[LAK on r2SCAN geometries] glassy InGaZnO₄, O atom (bonded to 2 In, 1 Ga and 1 Zn; to 3 In and 1 Zn without the defect; 3.08 Å from the defect) at interstitial H (charge -1; as a hydroxyl; nearest metals Zn at 2.4 Å, Ga at 2.7 Å, In at 2.8 Å, In at 2.9 Å and Zn at 3.3 Å) (remark: such values missed their lab check; a learned potential made the glass; metals trap two of the electrons, and in HSE06 such forms are almost never as stable as charge +1; includes a lasting rearrangement of the glass): C_Q (e²qQ/h) of ¹⁷O = 4.06 MHz